First-principles data

We ran GGA-PBEsol on Ti2Ta5 (I4/mmm) and found that its frequency of the lowest Γ-point optical mode (negative values denote imaginary frequencies) is 53.06 cm^-1.
When FeNiSb (P6̄2m, No. 189) is calculated with TPSS (remark: not the ground state), the electronic DOS in a window of about ±0.2 eV centered on the Fermi energy is 0.704 states/eV per atom, the spin polarisation near the Fermi level is -50.97 % and the maximum site-projected spin moment is 2.256 μB.
When In₂Ga₂S₅Se (C2, No. 5) is calculated with GGA-PBEsol, the cell volume per atom is 20.5 A^3/atom.
When Ca₄As₂HBr (R3̄m, No. 166) (R-3m order with 40% unlike pairs) is calculated with r2SCAN meta-GGA, the cell volume per atom is 25.6 A^3/atom.
We ran HSE12s on FePdAs (P4/nmm) (on the lattice of FePdP) and found that its magnetic moment per atom is 0.67 μB/atom.
When Li₂GeTe₃ (P1, No. 1) is calculated with GGA-PBEsol (remark: doubtful), the hole conductivity effective mass (directional harmonic mean) is 0.769 m_0.
We ran optB88-vdW on ordered Nb₂W₂.₅Mo₀.₅ (P4/mmm, No. 123) and found that its electronic DOS in a window of about ±0.2 eV centered on the Fermi energy is 0.508 states/eV per atom.
We ran HSE06 hybrid DFT on Sn₄SSe₂Te (R3m, No. 160) and found that its cell volume per atom is 28.2 A^3/atom.
When Cr5Re2 (I4/mmm) is calculated with r2SCAN meta-GGA, the cell volume per atom is 12.3 A^3/atom.
When Rb₂KCu₃Bi₂ (R3̄m, No. 166) is calculated with MACE-MPA-0 (machine-learned potential) (remark: without LO-TO splitting), the highest Γ-point phonon frequency is 197 cm^-1.
When TiNi2Si3 (R3m) is calculated with RPA@r²SCAN, the formation energy per atom is -0.41 eV per atom.
We ran GGA-PBEsol on Li2CuSbS4 (Pc) and found that its median optical excitation energy is 4.089 eV.